Computed values

Q: What does r²SCAN give for heavily tellurium-doped InAs (F-43m, 1.1×10²¹ dopant atoms/cm³ on 6.25% of the arsenic sites) (periodic array of neutral dopants, at the undoped r2SCAN+rVV10 lattice, no spin-orbit coupling) (remark: not checked against measurements)?
A: The dopant-induced VB edge shift (host-core reference) is -0.098 eV, the Bloch spectral weight of the VB edge is 99 %, the Te contribution to the valence band maximum is 5.2 %, the change in CBM energy due to doping, with the host atom cores as reference is -0.029 eV, the remaining spectral weight at the bottom of the conduction band is 99 % and the Te share of the CB edge is 1.8 %.

Q: What does r²SCAN give for ZnO (P63mc) with Cd on 6.25% of the Zn sites (2.6×10²¹ cm⁻³) (periodic array of neutral dopants, at the undoped r2SCAN lattice, no spin-orbit coupling) (remark: not checked against measurements)?
A: The dopant-induced VB edge shift (host-core reference) is 0.054 eV, the Bloch spectral weight of the VB edge is 94 %, the Cd contribution to the valence band maximum is 2.3 %, the change in CBM energy due to doping, with the host atom cores as reference is -0.063 eV, the remaining spectral weight at the bottom of the conduction band is 99 % and the Cd share of the CB edge is 6.6 %.

Task: estimate the LAK on r2SCAN geometries result for heavily germanium-doped InP (F-43m, 1.2×10²¹ dopant atoms/cm³ on 6.25% of the phosphorus sites) (periodic array of neutral dopants, at the undoped r2SCAN+rVV10 lattice, no spin-orbit coupling) (remark: not checked against measurements).
Answer: dopant-induced VB edge shift (host-core reference) 0.304 eV, Bloch spectral weight of the VB edge 81 %, Ge contribution to the valence band maximum 14 %, change in CBM energy due to doping, with the host atom cores as reference 0.131 eV, remaining spectral weight at the bottom of the conduction band 96 % and Ge share of the CB edge 2.3 %

Task: estimate the TASK on r2SCAN+rVV10 geometries result for 2H-WS₂ (space group P63/mmc) with V replacing 4.17% of the W atoms (7.7×10²⁰ cm⁻³) (bulk layered crystal, periodic array of neutral dopants, at the undoped r2SCAN+rVV10 lattice, no spin-orbit coupling) (remark: not checked against measurements).
Answer: dopant-induced VB edge shift (host-core reference) 0.105 eV, Bloch spectral weight of the VB edge 96 %, V contribution to the valence band maximum 7.9 %, change in CBM energy due to doping, with the host atom cores as reference 0.033 eV, remaining spectral weight at the bottom of the conduction band 97 % and V share of the CB edge 6.2 %

Q: What does LAK on r2SCAN+rVV10 geometries give for 2H-WS₂ (P63/mmc) doped on the W site to Nb/(Nb + W) = 12.5% (2.3×10²¹ cm⁻³) (bulk layered crystal, periodic array of neutral dopants, at the undoped r2SCAN+rVV10 lattice, no spin-orbit coupling) (remark: not checked against measurements)?
A: The dopant-induced VB edge shift (host-core reference) is 0.236 eV, the Bloch spectral weight of the VB edge is 94 %, the Nb contribution to the valence band maximum is 12 %, the change in CBM energy due to doping, with the host atom cores as reference is 0.104 eV, the remaining spectral weight at the bottom of the conduction band is 93 % and the Nb share of the CB edge is 2.5 %.

Q: What does HSE06 on r2SCAN geometries give for SnO2 (P42/mnm) with Zr on 3.12% of the Sn sites (8.6×10²⁰ cm⁻³) (periodic array of neutral dopants, at the undoped r2SCAN lattice, no spin-orbit coupling) (remark: not checked against measurements)?
A: The dopant-induced VB edge shift (host-core reference) is 0.002 eV, the Bloch spectral weight of the VB edge is 100 %, the Zr contribution to the valence band maximum is 0.0 %, the change in CBM energy due to doping, with the host atom cores as reference is 0.138 eV, the remaining spectral weight at the bottom of the conduction band is 95 % and the Zr share of the CB edge is 0.4 %.

Q: What does LAK on r2SCAN geometries give for GaN (hexagonal, P63mc) with 6.25% Se occupancy on the N site (2.7×10²¹ cm⁻³) (periodic array of neutral dopants, at the undoped r2SCAN lattice, no spin-orbit coupling) (remark: not checked against measurements; its carriers are neither clearly free nor bound)?
A: The dopant-induced VB edge shift (host-core reference) is 0.234 eV, the Bloch spectral weight of the VB edge is 60 % and the Se contribution to the valence band maximum is 24 %.

Task: estimate the TASK on r2SCAN+rVV10 geometries result for 2H-MoSe₂ (P63/mmc) doped on the Se site to Br/(Br + Se) = 6.25% (2.0×10²¹ cm⁻³) (bulk layered crystal, periodic array of neutral dopants, at the undoped r2SCAN+rVV10 lattice, no spin-orbit coupling) (remark: not checked against measurements; its carriers are neither clearly free nor bound).
Answer: dopant-induced VB edge shift (host-core reference) -0.054 eV, Bloch spectral weight of the VB edge 97 %, Br contribution to the valence band maximum 0.4 % and valence band edge spin splitting (minority minus majority) 0.084 eV